Calculations on a free-standing (001) film of 6 cation layers cut from polar orthorhombic (Pca21) HfO2 (polar axis c, 1×2 cell, with 2 × (OH⁻ added on the positive face and H⁺ added on the negative face), doped with 2 Lu for Hf and 1 O vacancy per 52 Å² cell, dopants in the outermost cation layer at the polarization's negative face) with r2SCAN on r2SCAN+rVV10 geometries (remark: the same calculation in r2SCAN+rVV10 missed its lab check) yield a segregation energy from the film's middle (negative if favorable) of -0.084 eV per Lu.